DFT results

K(110) on LaAlO3(11−20) (rhombohedral perovskite structure) | r²SCAN+rVV10 with HSE06 band edges | Φ_Bn 0.52 eV
Si(100)–Y₃Si₅ interface, with N segregation | r²SCAN with HSE06 band edges (remark: this method failed its lab check) | Φ_Bn 0.37 eV | Φ_Bp 0.75 eV